{"compound": "Si2CGe", "space_group": "R3m", "system": "B substituting for C, 1 in 7", "method": "rev-vdW-DF2", "remark": "doubtful", "density of electronic states g(E) within roughly 0.4 eV on either side of the Fermi level [states/eV per atom]": 0.144}
{"compound": "SrCd", "space_group": "Pm-3m", "system": "Ba substituting for Sr, 1 in 16", "method": "PBEsol", "density of electronic states g(E) within roughly 0.4 eV on either side of the Fermi level [states/eV per atom]": 0.714}
{"compound": "Ti2GaC MAX phase", "space_group": "P63/mmc", "system": "B substituting for C, 25% B", "method": "WC", "density of electronic states g(E) within roughly 0.4 eV on either side of the Fermi level [states/eV per atom]": 0.465}
{"compound": "rhombohedral B₅N₃As₂", "space_group": "R3m", "system": "neutral N vacancy (site 3 of 3), 40-atom cell", "method": "rSCAN", "density of electronic states g(E) within roughly 0.4 eV on either side of the Fermi level [states/eV per atom]": 0.048}
{"compound": "NbTaTi2Si4", "space_group": "Pmmm", "system": "neutral Ta vacancy, 32-atom cell", "method": "SCAN", "density of electronic states g(E) within roughly 0.4 eV on either side of the Fermi level [states/eV per atom]": 0.494}
{"compound": "trigonal copper aluminum telluride (CuAlTe₂)", "space_group": "P3̄m1", "system": "neutral Cu-on-Te antisite defect, 36-atom cell", "method": "PBE+D3(BJ)", "density of electronic states g(E) within roughly 0.4 eV on either side of the Fermi level [states/eV per atom]": 0.234}
{"compound": "tetragonal Pt₅Rh₃", "space_group": "I4/mmm", "system": "neutral Pt vacancy (next to 8 Pt and 4 Rh), 32-atom cell", "method": "PBEsol", "density of electronic states g(E) within roughly 0.4 eV on either side of the Fermi level [states/eV per atom]": 1.527}
{"compound": "trigonal TaNb₂CN₂", "space_group": "P3m1", "system": "Pb dopant on a Nb site (next to 3 C and 3 N), 1 in 8", "method": "rev-vdW-DF2", "density of electronic states g(E) within roughly 0.4 eV on either side of the Fermi level [states/eV per atom]": 0.376}
{"compound": "orthorhombic TiTaSi₄", "space_group": "Amm2", "system": "neutral Ti vacancy, 30-atom cell", "method": "LDA", "density of electronic states g(E) within roughly 0.4 eV on either side of the Fermi level [states/eV per atom]": 0.342}
{"compound": "ZrNbCN", "space_group": "R3m", "system": "S substituting for N, 25% S", "method": "r2SCAN", "density of electronic states g(E) within roughly 0.4 eV on either side of the Fermi level [states/eV per atom]": 0.226}
{"compound": "Cr5Te8", "space_group": "P-3m1", "method": "r2SCAN", "density of electronic states g(E) within roughly 0.4 eV on either side of the Fermi level [states/eV per atom]": 0.341, "spin polarisation near the Fermi level [%]": 58.92, "maximum local spin moment [Bohr magnetons]": 3.417}
{"compound": "monoclinic NbZr₂TiSi₄", "space_group": "Pm", "method": "PBE", "density of electronic states g(E) within roughly 0.4 eV on either side of the Fermi level [states/eV per atom]": 0.436}